Formula & Method & Log10 of the density of mid-gap states [per eV and cm²] & Work of separation [J/m²] \\
\hline
Ir/GaP(110) interface with an interlayer of 2 atomic layers of AlP & DFT (PBEsol) & 13.40 & 2.27 \\
Ag/GaP(110) interface with an interlayer of 3 atomic layers of ZnS & DFT (PBEsol) & 12.86 & 1.25 \\